Compound, Symmetry, System, Functional, Remark, Result
tetragonal FeTi₂Si₂, "P4/mbm, #127", -, BEEF-vdW, -, magnetic moment 0.3 μB per atom
trigonal RbCdBiBr₆, "P312, #149", -, HSE06+BSE, -, binding energy of the lowest direct exciton 1.037 eV; energy of the lowest bright exciton 3.494 eV; refractive index at 589 nm with excitons 2.186
Ir3Ni, P-6m2, "(11-20) surface, 8.1 Å film", r2SCAN, -, mean distance to the nearest neighbour 2.514 Å; distance between the film's outermost nuclei 6.497 Å; shortest distance between two atoms 2.468 Å
tetragonal WMo₂Al, "P4₂/mmc, #131", "neutral Mo vacancy (VMo), 32 atoms per supercell", HSE06, -, density of states within about 0.4 eV of the Fermi level 0.397 states/eV per atom
tetragonal CsO₄Br, "I4₁/amd, #141", -, revTPSS, -, calculated band gap 4.1 eV
Fe3Pt4Ni2, C2/m, "(100) surface, 7.8 Å film", AM05, -, density of states within about 0.2 eV of the Fermi level 1.107 states/eV per atom; largest spin moment on one atom 3.149 μB
monoclinic calcium monoaluminate, "P2₁/m, #11", "Ce incorporated on the Ca sublattice (CeCa), sublattice concentration 1/4", HSE06, doubtful: it includes the strain energy of another functional's geometry, substitution energy 1.2 eV
cubic uranium monoantimonide, "Pm-3m, #221", "(110)-oriented surface, 13.0 Å thick film", MGGAC, -, magnetic moment 1.5 μB per atom
orthorhombic Ag₂GeTe₃, "Cmc2₁, #36", "(110)-oriented surface, 13.2 Å thick film", HSE06, -, ionization energy 5.5 eV
cubic rubidium hexafluorotitanate(IV), -, "O incorporated on the F sublattice (OF), sublattice concentration 1/24", mBEEF, -, calculated widest gap near the Fermi level 3.615 eV; calculated gap between filled and empty levels 0.000 eV
tetragonal Ca₂Ir₄NiP₃, "P-4m2, #115", "Cu incorporated on the Ir sublattice (CuIr) (site 3 of 3), sublattice concentration 1/12", LDA, doubtful: it includes the strain energy of another functional's geometry, substitution energy 0.4 eV
monoclinic Rb₂SrSn₂S₄, "C2/m, #12", -, PET-OMAD-S (machine-learned potential), -, elastic Debye temperature 177.3 K
FeRh2Al8, Immm, -, r²SCAN+rVV10, not the ground state, density of states within about 0.4 eV of the Fermi level 0.221 states/eV per atom; spin polarisation near the Fermi level 24.84 %; largest spin moment on one atom 1.740 μB
rhombohedral Ca₃Ir₂Ga, "R-3c, #167", "Li incorporated on the Ga sublattice (LiGa), sublattice concentration 1/4", r²SCAN+SOC, doubtful: it includes the strain energy of another functional's geometry, substitution energy 1.9 eV
monoclinic TaW₃Mo₃N₇, "Cm, #8", "neutral W vacancy (VW) (site 2 of 3), 42 atoms per supercell", PBEsol, -, density of states within about 0.4 eV of the Fermi level 0.418 states/eV per atom
monoclinic V₂Sn₃Se₁₀, "C2/m, #12", -, PET-OMat-S (machine-learned potential), doubtful: it includes the strain energy of another functional's geometry, formation energy -0.4 eV per atom
monoclinic Zr₂Ti₅NiSi₈, "Pm, #6", -, r2SCAN, -, density of states within about 0.4 eV of the Fermi level 0.502 states/eV per atom
Be2Ru, P63/mmc, "(10-10) surface, 3.7 Å film", HSE03, doubtful: it includes the strain energy of another functional's geometry, surface energy 3.1 J/m²
hexagonal RuCo₂Ni, "P-6m2, #187", -, r2SCAN, -, lattice constant a 2.564 Å; lattice constant c 8.169 Å; density 9.916 g/cm³; mean distance to the nearest neighbour 2.492 Å; shortest distance between two atoms 2.468 Å
cubic ZrCo₂Zn, "Fm-3m, #225", "Mn incorporated on the Co sublattice (MnCo), sublattice concentration 1/16", PBEsol, -, density of states within about 0.4 eV of the Fermi level 0.584 states/eV per atom; spin polarisation near the Fermi level -16.14 %; net spin moment of the cell 1.449 μB; largest spin moment on one atom 1.862 μB
tetragonal Zr₃MoRh₂, "P4/mmm, #123", "neutral antisite Mo on the Zr sublattice (MoZr) (8-fold site), 24 atoms per supercell", SCAN, -, density of states within about 0.4 eV of the Fermi level 0.809 states/eV per atom
rhombohedral Ni₃Cu₂, "R-3m, #166", "(10-11)-oriented surface, 6.4 Å thick film", optB88-vdW, doubtful: it includes the strain energy of another functional's geometry, surface energy 2.4 J/m²
monoclinic Ge₂TeSe₄S₂, "Cm, #8", -, LDA, doubtful: it includes the strain energy of another functional's geometry, energy of mixing from Ge2TeSe6 and Ge2TeS6 in the C2/m structure 15.49 meV/atom
tetragonal MnRh₄NiGa₂, "P4/mmm, #123", -, PBEsol, -, density of states within about 0.4 eV of the Fermi level 0.814 states/eV per atom; spin polarisation near the Fermi level -0.72 %; largest spin moment on one atom 3.484 μB